DFT results

Within rev-vdW-DF2, the cross-layer O_SeV_Se complex in suspended monolayer 2H-WSe2 (remark: such values missed their lab check) is found to have a (0/−) CTL above the VBM of 1.50 eV, a (0/−) CTL below the CBM of 0.10 eV and a (0/-1) charge transition level relative to the vacuum level of -3.81 eV.
The shifted (110) APB in GaP in F-43m (with a lateral rigid-body shift off the ideal structure, periodically repeated every 29 Å) was studied in TASK on r2SCAN geometries (remark: not checked against measurements), where its computed energy gap E_g of the pristine crystal (no fault) equals 2.381 eV.
Within ωB97M-V/SMD//B3LYP-D4, the intermediate in the aqueous cleavage of the Si-H bond of Si(AsH2)(SiH3)(OH)-H (a cluster model of silicon with arsenic) by HF (3 further explicit waters, etchant at 1 mol/L, associative path; at this point: adduct) is found to have a Si-H WBO (bond to leaving group) of 0.87, an intrinsic atomic orbital (IAO) charge on the Si center of 1.01 e, an IAO charge q(H) of the leaving atom of -0.19 e and a Wiberg index of the Si–F bond just formed of 0.39.
The band of the Si-O stretch of OH bonded to Si (mixed with the bend of CH bonded to two C and Hf; motion of the slab's own bonds; the lower in wavenumber of 2 such; 2 modes per cell) at the reacting site after the step O-H* + HfCp(NMe2)3 → O-Hf(C5H5)(NMe2)2* + HNMe2 on α-cristobalite SiO2(101) with 4.9 single silanols per nm² (1.6 nm² cell) was studied in r2SCAN+rVV10 (remark: not checked against measurements; the product may have lower forms), where its IR intensity per cell from the dynamic dipole normal to the surface equals 51 km/mol.
the gas-phase ligand exchange MoF5 + BH3 → MoHF4 + BH2F was studied in PBE0-D3(BJ)//ωB97X-D3(BJ) (remark: not checked against measurements), where its transition-state enthalpy at 298 K (relative to the separated reactants, doublet path, step 2 of 2) equals -56.2 kJ/mol.
Within r2SCAN, interstitial H in amorphous In-Zn oxide (In:Zn = 5:1) (174-atom sample no. 4, Fermi level at the conduction band minimum, against ½H2) (remark: a learned potential made the glass; the activation energy is too high, to judge by measurements) is found to have a formation plus migration energy for long-range diffusion, from the lowest-energy site, charge state +1 of -0.42 eV.
wz-Al0.83Sc0.17N with a cation-site Lu concentration of 2.08% (zero stress, one Al39Sc8LuN48 special quasirandom structure (SQS)) was studied in HSE06 (remark: the same calculation in r2SCAN+rVV10 missed its lab check), where its optical dielectric constant normal to the c-axis equals 4.49 and its optical dielectric constant along the c-axis equals 4.68.
Within binary-encounter-Bethe (BEB) theory on Hartree-Fock orbitals with an ωB97M-V threshold, gaseous SeF2 (name: selenium difluoride) (remark: not checked against measurements) is found to have a total ionization cross section at an incident electron energy of 10 eV of 0.000323 Å², a total ionization cross section at an incident electron energy of 12 eV of 0.287 Å², a total ionization cross section at an incident electron energy of 15 eV of 0.689 Å², a total ionization cross section at an incident electron energy of 20 eV of 1.39 Å², a total ionization cross section at an incident electron energy of 30 eV of 2.98 Å² and a total ionization cross section at an incident electron energy of 50 eV of 4.56 Å².